{"formula": "ordered In0.25Al0.75As", "sg": "P-43m, cubic", "case": "substitutional Na impurity at the In site, an ordered alloy, with the pure elements as reservoirs", "xc": "rev-vdW-DF2 with HSE06 band edges", "remark": "not checked against measurements", "defect formation energy E^f for a mid-gap Fermi level [eV]": 1.53, "preferred defect charge q with the electron chemical potential at mid-gap [e]": -2}
{"formula": "β-Ga2O3", "case": "N–Li complex (N_O–Li_Ga), charge +2, spin 1/2, on the Ga site with 4 O at a mean 1.84 Å and the O site with 3 Ga at a mean 1.87 Å, about C1 symmetry, nucleus: Ga with 3 O at 1.80 to 1.86 Å and 1 N at 2.06 Å, 2.06 Å from the atom with the most spin", "xc": "r2SCAN on HSE06 geometries", "remark": "the isotropic part lacks core polarization; in a test radical the isotropic part was over 25% off the all-electron value", "Fermi contact term for ⁶⁹Ga [MHz]": -4.52, "b(⁶⁹Ga) (axial hf term, A∥ = a + 2b) [MHz]": 7.63}
{"formula": "alpha-quartz O2Si", "case": "S–Ge complex (S_O–Ge_Si), in its lowest form at each charge", "xc": "r²SCAN", "remark": "not checked against measurements", "(+/0) level relative to the valence band maximum [eV]": 0.60, "rate of change with pressure of E_T − E_V for the (+1/0) level [meV/GPa]": 62, "pressure coefficient of the energy separation from the (+1/0) level up to the CBM [meV/GPa]": 31}
{"formula": "amorphous In-Ga-Zn oxide (In:Ga:Zn = 2:1:2)", "case": "O atom (bonded to 1 In, 1 Ga and 1 Zn; 3.59 Å from the defect) at interstitial H (charge +1; as a hydroxyl; nearest metals In at 2.6 Å, In at 2.7 Å, Ga at 2.7 Å, In at 2.8 Å and In at 3.0 Å)", "xc": "HSE06 on r2SCAN geometries", "remark": "such values missed their lab check; a learned potential made the glass", "¹⁷O NMR quadrupolar coupling parameter C_Q [MHz]": 6.23}